Simulation summary

According to optPBE-vdW, Nb$_2$WAl [P4/mmm] has a B$_0$ of 178 GPa.

At the HSE06+D3 level, C$_4$H$_9$PO$_4$Te [Pc] shows a calculated bandgap of 4.18 eV.

At the DFT-r2SCAN level, CuCAsS [R3m] (remark: doubtful: the gap is so narrow that the bands may be inverted) shows an orientationally averaged effective hole mass (harmonic average) of 0.514 m_0.

At the DFT-r2SCAN level, MgTi$_3$Cu$_4$ [R$\bar{3}$m] shows a B$_0$ of 122 GPa.

According to DFT-PBEsol, La3LuCo4Sn2 [Amm2] has a maximum distance from Sn to its first-shell neighbors of 3.359 angstrom.

According to DFT (LDA), Zr$_4$Pt$_2$NiPd [P1] has a density of states N(E) averaged over approximately E$_F$ ± 0.4 eV of 0.819 states/eV per atom.

At the DFT (LDA) level, Zr3Rh4Ni [P4/mmm] (remark: doubtful: it includes the strain energy of another functional's geometry) shows an E$_f$ of -0.59 eV per atom.

At the DFT-PBEsol level, SrNiSO$_6$ [P312] shows an average electron effective mass of 2.70 m_0.

At the DFT-PBEsol level, KRhSe$_2$ [R$\bar{3}$m] shows a Debye temperature (elastic) of 275.8 K.

At the HISS level, Sc$_4$As$_3$S [Cmmm] (in the unit cell of Sc$_4$P$_3$S) shows a density of states N(E) averaged over approximately E$_F$ ± 0.2 eV of 0.165 states/eV per atom.

According to DFT-PBEsol, LaCuO$_3$ [Pm$\bar{3}$m] has a Poisson's ratio ν$_H$ in the Hill approximation of 0.295, a longitudinal acoustic velocity (polycrystalline average) of 6.506 km s⁻¹, a transverse elastic wave velocity in the polycrystal of 3.509 km s⁻¹ and a Debye temperature (elastic) of 521.9 K.

According to EAM (force field), MoNi7 [P-6m2] (-0.5% biaxial strain in the (0001) plane) has an energy relative to the unstrained structure of 0.699 meV/atom and a mean in-plane stress σ$_∥$ (positive = tensile) of -1.957 GPa.

At the DFT-HSE06 level, Ga$_2$BN$_3$ [Imm2] shows a calculated bandgap of 4.10 eV.

According to GFN1-xTB (tight binding), molybdenum diselenide [P$\bar{6}$m2] (pressurized to 1.5 GPa) (remark: doubtful: it relaxed to a cell whose proportions differ from the given one's by over 8%) has a cell volume per atom of 21.1 Å3/atom.

At the SCAN level, Pb$_3$HgTe$_4$ [P4/mmm] (pressurized to 2 GPa) shows a calculated bandgap of 0.00 eV.

At the PET-MAD-S 1.6 (machine-learned potential) level, CuIn$_2$BiSe$_2$ [I$\bar{4}$m2] shows a second-order elastic constant C$_{44}$ of 25.74 GPa, a Poisson's ratio ν$_H$ in the Hill approximation of 0.331, a longitudinal acoustic velocity (polycrystalline average) of 3.412 km s⁻¹, a transverse elastic wave velocity in the polycrystal of 1.717 km s⁻¹ and a Debye temperature (elastic) of 187.1 K.